First-principles data

SiO₂ (amorphous, Si-CH₃ coverage 4.1 nm⁻²), surface O atom (bonded to 2 Si, and to Al of the adsorbate; 1.5 Å below the adsorbate-free surface's top heavy atom) beside intact adsorbed AlMe3, adsorbate coverage of 0.69 per nm²; r2SCAN on r2SCAN+rVV10 geometries (remark: one small patch, and a learned potential made the glass; at best metastable, as a reacted form is lower); O Bader charge (ground state) -1.66 e; q_Bader(O) with the core hole (hole charge included) -0.95 e